Calculated properties

| crystal | space group | system | theory | remark | result |
|---|---|---|---|---|---|
| Y3AlO6 | R-3, #148 | free carriers (electrons) | r²SCAN + SOC | - | Seebeck coefficient at 900 K (doping 1e+18 per cm³) -798 μV/K; Seebeck coefficient at 900 K (doping 1e+19 per cm³) -600 μV/K; Seebeck coefficient at 900 K (doping 1e+20 per cm³) -402 μV/K; Seebeck coefficient at 900 K (doping 1e+21 per cm³) -204 μV/K |
| Ba3Sc2O5S | P4/mmm, #123 | free carriers (electrons) | HSE06 + SOC | - | Seebeck coefficient at 900 K (doping 1e+18 per cm³) -612 μV/K; Seebeck coefficient at 900 K (doping 1e+19 per cm³) -415 μV/K; Seebeck coefficient at 900 K (doping 1e+20 per cm³) -230 μV/K; Seebeck coefficient at 900 K (doping 1e+21 per cm³) -87 μV/K |
| AgBS2 | R3c, #161 | holes in the valence band | r²SCAN + SOC | - | Seebeck coefficient at 900 K (doping 1e+18 per cm³) 724 μV/K; Seebeck coefficient at 900 K (doping 1e+19 per cm³) 526 μV/K; Seebeck coefficient at 900 K (doping 1e+20 per cm³) 328 μV/K; Seebeck coefficient at 900 K (doping 1e+21 per cm³) 133 μV/K |
| Ga4SnSb2Se | I-42m, #121 | free carriers (electrons) | HSE06 + SOC | - | Seebeck coefficient at 900 K (doping 1e+18 per cm³) -386 μV/K; Seebeck coefficient at 900 K (doping 1e+19 per cm³) -286 μV/K; Seebeck coefficient at 900 K (doping 1e+20 per cm³) -139 μV/K |
| SnSe3 | P21/m, #11 | free carriers (electrons) | r²SCAN + SOC | The undoped crystal's own electrons and holes change the coefficient by 10 μV/K or more up to 10²¹ per cm³ at 300 K, up to 10²¹ at 600 K and up to 10²¹ at 900 K, and the second set's often at heavier doping and lower temperature too. Those values, of which some even have their sign reversed, hang on the overlap, and on giving electrons and holes the same relaxation time. r2SCAN can close a real gap. HSE06 gives these bands no gap | Seebeck coefficient at 900 K (doping 1e+18 per cm³) 18 μV/K; Seebeck coefficient at 900 K (doping 1e+19 per cm³) 17 μV/K; Seebeck coefficient at 900 K (doping 1e+20 per cm³) 12 μV/K; Seebeck coefficient at 900 K (doping 1e+21 per cm³) -39 μV/K |
| ordered Ga0.75Al0.25N | Cm, #8 | holes in the valence band | HSE06 + SOC | - | Seebeck coefficient at 900 K (doping 1e+18 per cm³) 780 μV/K; Seebeck coefficient at 900 K (doping 1e+19 per cm³) 582 μV/K; Seebeck coefficient at 900 K (doping 1e+20 per cm³) 384 μV/K; Seebeck coefficient at 900 K (doping 1e+21 per cm³) 195 μV/K |
| NaIO3 | Pnma | holes | r²SCAN + SOC | - | Seebeck coefficient at 900 K (doping 1e+18 per cm³) 820 μV/K; Seebeck coefficient at 900 K (doping 1e+19 per cm³) 622 μV/K; Seebeck coefficient at 900 K (doping 1e+20 per cm³) 424 μV/K; Seebeck coefficient at 900 K (doping 1e+21 per cm³) 232 μV/K |
| Cd2P3Cl | C2/c, #15 | holes in the valence band | r²SCAN + SOC | - | Seebeck coefficient at 900 K (doping 1e+18 per cm³) 659 μV/K; Seebeck coefficient at 900 K (doping 1e+19 per cm³) 461 μV/K; Seebeck coefficient at 900 K (doping 1e+20 per cm³) 270 μV/K; Seebeck coefficient at 900 K (doping 1e+21 per cm³) 112 μV/K |
| CsCu2ICl2 | P21/m, #11 | free carriers (electrons) | HSE06 + SOC | - | Seebeck coefficient at 900 K (doping 1e+18 per cm³) -520 μV/K; Seebeck coefficient at 900 K (doping 1e+19 per cm³) -324 μV/K; Seebeck coefficient at 900 K (doping 1e+20 per cm³) -145 μV/K |
| Sr2BiScO6 | P21/c, #14 | holes in the valence band | r²SCAN + SOC | - | Seebeck coefficient at 900 K (doping 1e+18 per cm³) 901 μV/K; Seebeck coefficient at 900 K (doping 1e+19 per cm³) 703 μV/K; Seebeck coefficient at 900 K (doping 1e+20 per cm³) 505 μV/K; Seebeck coefficient at 900 K (doping 1e+21 per cm³) 308 μV/K |
| ZnAs | Pbca, #61 | free carriers (electrons) | r²SCAN + SOC | The undoped crystal's own electrons and holes change the coefficient by 10 μV/K or more up to 10¹⁸ per cm³ at 600 K and up to 10¹⁹ at 900 K, and the second set's often at heavier doping and lower temperature too. Those values hang on the gap, and on giving electrons and holes the same relaxation time. r2SCAN usually makes a gap too narrow. HSE06 gives these bands a gap of 0.90 eV | Seebeck coefficient at 900 K (doping 1e+18 per cm³) -250 μV/K; Seebeck coefficient at 900 K (doping 1e+19 per cm³) -403 μV/K; Seebeck coefficient at 900 K (doping 1e+20 per cm³) -233 μV/K; Seebeck coefficient at 900 K (doping 1e+21 per cm³) -92 μV/K |
| ordered CdGe0.5Si0.5As2 | I-4, #82 | free carriers (electrons) | r²SCAN + SOC | The undoped crystal's own electrons and holes change the coefficient by 10 μV/K or more up to 10¹⁸ per cm³ at 900 K, and the second set's often at heavier doping and lower temperature too. Those values hang on the gap, and on giving electrons and holes the same relaxation time. r2SCAN usually makes a gap too narrow. HSE06 gives these bands a gap of 1.01 eV | Seebeck coefficient at 900 K (doping 1e+18 per cm³) -310 μV/K; Seebeck coefficient at 900 K (doping 1e+19 per cm³) -181 μV/K; Seebeck coefficient at 900 K (doping 1e+20 per cm³) -133 μV/K |
| Ba3B2N4 | P212121 | electrons | HSE06 + SOC | - | Seebeck coefficient at 900 K (doping 1e+18 per cm³) -660 μV/K; Seebeck coefficient at 900 K (doping 1e+19 per cm³) -461 μV/K; Seebeck coefficient at 900 K (doping 1e+20 per cm³) -264 μV/K; Seebeck coefficient at 900 K (doping 1e+21 per cm³) -89 μV/K |
| LiCa2SiN3 | P21/c, #14 | free carriers (electrons) | HSE06 + SOC | - | Seebeck coefficient at 900 K (doping 1e+18 per cm³) -702 μV/K; Seebeck coefficient at 900 K (doping 1e+19 per cm³) -504 μV/K; Seebeck coefficient at 900 K (doping 1e+20 per cm³) -312 μV/K; Seebeck coefficient at 900 K (doping 1e+21 per cm³) -143 μV/K |
| HgGeSe | P3m1 | electrons | r²SCAN + SOC | The undoped crystal's own electrons and holes change the coefficient by 10 μV/K or more up to 10¹⁹ per cm³ at 300 K, up to 10¹⁹ at 600 K and up to 10²⁰ at 900 K, and the second set's often at heavier doping and lower temperature too. Those values hang on the gap, and on giving electrons and holes the same relaxation time. r2SCAN usually makes a gap too narrow. HSE06 gives these bands a gap of 0.20 eV | Seebeck coefficient at 900 K (doping 1e+18 per cm³) -51 μV/K; Seebeck coefficient at 900 K (doping 1e+19 per cm³) -72 μV/K; Seebeck coefficient at 900 K (doping 1e+20 per cm³) -161 μV/K; Seebeck coefficient at 900 K (doping 1e+21 per cm³) -88 μV/K |
| SrSnF6 | Fm-3m | holes | HSE06 + SOC | The holes are so heavy that they may hop rather than move in bands, which the calculation assumes | Seebeck coefficient at 900 K (doping 1e+18 per cm³) 909 μV/K; Seebeck coefficient at 900 K (doping 1e+19 per cm³) 711 μV/K; Seebeck coefficient at 900 K (doping 1e+20 per cm³) 512 μV/K; Seebeck coefficient at 900 K (doping 1e+21 per cm³) 313 μV/K |